Q: What does r2SCAN give for orthorhombic NiTiSi ([010], [001] shear strain component = +3.6%)?
A: The near-Fermi-level density of states (DOS, window half-width ≈ 0.4 eV) is 0.477 states/eV per atom, the ΔE vs. the undeformed cell is 6.574 meV atom⁻¹ and the shear stress σs is 4.509 GPa.

Q: What does r2SCAN give for Ga2B5As2Sb5 (space group R3m)?
A: The near-Fermi-level density of states (DOS, window half-width ≈ 0.4 eV) is 0.135 states/eV per atom.

Q: What does r2SCAN+rVV10 give for Ir2CoPdSi2 (space group P3m1) (-2% biaxial strain in the (0001) plane)?
A: The near-Fermi-level density of states (DOS, window half-width ≈ 0.4 eV) is 0.494 states/eV per atom, the spin polarization near the Fermi level is -27.22 %, the maximum local spin moment is 1.656 μB, the ΔE vs. the undeformed cell is 12.77 meV atom⁻¹ and the mean in-plane stress (negative in compression) is -7.528 GPa.

Task: estimate the GFN1-xTB (tight binding) result for Al2B5N4As3 (space group R3m).
Answer: near-Fermi-level density of states (DOS, window half-width ≈ 0.4 eV) 0.093 states/eV per atom